DFT results

Compound & Symmetry & System & Method & Remark & Result \\
\hline
ZrY2N3(10-10) surface & P-3m1 & 8.7 Å thick & vdW-DF3-opt2 & doubtful: it includes the strain energy of another functional's geometry & E_surf 2.54 J/m2 \\
Sn5Pd & Fmmm & Au_Pd defect, substituted fraction x = 1/4 & HSE06 & doubtful: it includes the strain energy of another functional's geometry & substitution energy E_sub 1.09 eV \\
Zn2PdTi & F-43m & V_Zn^{0} defect (next to 4 Pd and 4 Zn), 32 atoms per supercell & r2SCAN & - & average outward breathing displacement of the defect's nearest neighbours -0.110 Å; displacement d_max of the most displaced host atom 0.115 Å \\
ordered MgIn1.5Ga0.5O4 & R-3m & - & rVV10 & - & calculated maximum bandgap in the neighbourhood of the Fermi energy 1.944 eV; calculated E_LUMO − E_HOMO 1.944 eV \\
Ba3Bi2 & P-3m1 & - & LDA & - & calculated Eg 0.00 eV \\
ZrRhCuSi2 & I-4m2 & Ag substituting for Cu, 1 in 5 & r2SCAN+D3(BJ)-ATM+SOC & - & average DOS within approximately ±0.4 eV of the Fermi level 0.450 states/eV per atom \\
TlScCs2I6 & R-3 & Se_I defect, substituted fraction x = 1/18 & r2SCAN & - & substitution energy E_sub 1.58 eV \\
Cd2AgCu3Si2Te8 & C2 & - & HLE16 & - & calculated Eg 0.99 eV \\